DFT results

third transition state in the aqueous cleavage of the Si-N bond of Si(NHSiH3)(NH2)2-NHSiH3 (a cluster model of silicon nitride) by two HF, 3 further explicit waters, etchant at 1 mol/L, its parts already together, associative path; at this point: Si-F forms by B3LYP-D4/C-PCM => Si-N distance (bond to the leaving group) 1.729 Å, magnitude of the imaginary frequency 72 cm-1, Si-F distance (forming bond) 2.622 Å, angle between the forming bond and the bond to the leaving group 172 degrees
a-In-Zn-O (cation ratio In:Zn = 1:2), O atom (bonded to 1 In and 3 Zn; 3.33 Å from the defect) at an O vacancy (charge 0; the missing O was bonded to 4 Zn; nearest metals Zn at 1.4 Å, Zn at 1.6 Å, Zn at 1.7 Å, Zn at 2.3 Å and Zn at 3.1 Å) by r²SCAN (remark: such values missed their lab check; a learned potential made the glass) => quadrupole coupling C_Q of ¹⁷O -1.44 MHz, field-gradient asymmetry η 0.50
reaction Mo(C6H6)2* → Mo(cyclo[CCHCHCHCHCH])(C6H6)* + H* on Si-terminated tetragonal MoSi2(112) precovered with 19.4 Mo per nm², simulation cell of 1.65 nm² in the surface plane by harmonic transition-state theory on r2SCAN+rVV10//rev-vdW-DF2 (remark: the same calculation in rev-vdW-DF2 missed its lab check on clean surfaces' barriers; the surface itself rearranges; an adsorbed state may be short-lived; the barrier may be far too high, as the path may not begin at the reactant's lowest pose; may be too fast, as any rise to the separated fragments isn't counted) => log10 of the forward rate constant in s⁻¹ (200 °C) -2.9, log10 of the forward rate constant in s⁻¹ (300 °C) 0.0, log10 of the forward rate constant in s⁻¹ (400 °C) 2.0
HfZrO4 (Pc), La on Zr's site next to a vacancy of O, polar orthorhombic phase, Hf and Zr in alternate (001) planes, charge 0, spin 1/2, on the O site with 1 Hf and 2 Zr at a mean 2.11 Å, about C1 symmetry, nucleus: O with 2 Zr at 2.11 to 2.34 Å and 2 Hf at 2.16 to 2.20 Å, 2.2 Å from the atom with the most spin by PBEsol on HSE06 geometries => isotropic ¹⁷O hyperfine coupling a -11.4 MHz, axial ¹⁷O hyperfine coupling b (A∥ = a + 2b) -4.88 MHz, quadrupole coupling eQVzz/h of ¹⁷O -0.83 MHz, net spin on the atom (in its Voronoi cell) 0.077 electrons
MnCl2(10-14), reaction Mn(OCH3)2* → Mn vacancy + Mn(OCH3)2(g) at a top Mn atom (originally bonded to 5 Cl), 1.58 nm² cell by ωB97M-V//r2SCAN+rVV10 (remark: not checked against measurements) => desorption energy of the etch product 4.02 eV
a-InGaZnO (In:Ga:Zn = 1:1:4) with one O atom replaced by Cl by HISS (remark: a learned potential made the glass; not checked against measurements; a lower hop is often missed; one hop doesn't show how mobile it is) => standard deviation over sites of the lowest single-hop barrier (charge +1, Cl moves to another place) 0.55 eV
PH(ads) on CoSi2(110) with Co/Si termination by rev-vdW-DF2 => net Bader charge on the adsorbate -0.53 e, work function change on adsorption (one adsorbate per 1.21 nm²) -0.14 eV, highest harmonic wavenumber of the adsorbate 2258 cm-1
monoclinic ZrO2 of space group P21/c doped with La at a 6.25% cation-site fraction and Cl at a 3.12% anion-site fraction, fully relaxed, single Zr30La2O62Cl2 SQS by r2SCAN+rVV10 => mean static permittivity (at fixed strain) 21.1, lowest principal static permittivity (at fixed strain) 17.9, middle principal static permittivity (at fixed strain) 22.1, highest principal static permittivity (at fixed strain) 23.3
hydroxyl-covered β-Ga2O3(010) slab with 5.8 terminal and 5.8 bridging OH per nm² of surface, surface Ga atom (bonded to 5 O, and to F of the adsorbate; 1.9 Å below the adsorbate-free surface's top heavy atom; Ga-O 1.88 to 2.07 Å, Ga-adsorbate F 2.14 Å) beside intact adsorbed MoF6, coverage 0.73 × 10¹⁴ cm⁻² by PBEsol ΔSCF on r2SCAN+rVV10 geometries (remark: its lab check passed, but had no case like this; at best metastable, as a reacted form is lower; a bond of the surface opens) => core-level Ga 2p3/2 binding-energy shift (relative to the substrate's own line) 0.10 eV
RuH2(PF3)* dissociation to RuH(PF3)* + H* on the RuAl(110) surface exposing both Al and Ru by rev-vdW-DF2 (remark: this method puts whole depositions too far uphill; a ligand is bound by another atom than usual) => reaction energy (each species adsorbed separately) -0.37 eV
reaction Ru(hfac)2(CO)2* → Ru(hfac)2(CO)* + CO* on Ru(0001) precovered with 23.9 B per nm², 1.59 nm² cell, hfac: hexafluoroacetylacetonate by harmonic transition-state theory on RPBE//rev-vdW-DF2 (remark: the barrier may be too high, as the path starts above the reactants' lowest state; the search may have missed a lower arrangement of the layer; may be too fast, as any rise to the separated fragments isn't counted) => log10 of the reaction probability per collision from the gas (300 °C) -30.2
bare Al(111), ordered monolayer of the carboxylic acid C12H24O2 (R-COOH → RCOO* + ½ H2, R = undecyl), 4.15 molecules per nm², 2 per cell by BEEF-vdW on rev-vdW-DF2 geometries (remark: this kind of calculation missed its lab check; such changes were mostly too negative; a thicker slab binds a little more weakly) => change in work function on coating -1.37 eV